First-principles data

* CaSnN2 (calcium tin nitride) [I-42d]: hybrid DFT (HSE06) electron effective mass 0.26 mₑ
* Rb2SnBrI3 [Immm]: DFT-LDA electron effective mass 0.10 mₑ